Simulation summary

We ran HSE06 on a gallium–tellurium defect pair (Ga_As–Te_As) in zinc-blende gallium arsenide (F4̄3m) (charge 0, spin 1/2, about Cs symmetry, nucleus: As with 4 Ga at 2.43 to 2.49 Å, 3.96 Å from the atom with the most spin, mean of 2 alike) and found that its ⁷⁵As NQCC is -22.5 MHz, its asymmetry of the EFG tensor is 0.70, its atomic spin population (Voronoi partitioning) is 0.025 electrons, its s-projected spin magnetization within the atom's PAW sphere is 0.002 electrons and its p-projected spin magnetization within the atom's PAW sphere is 0.015 electrons.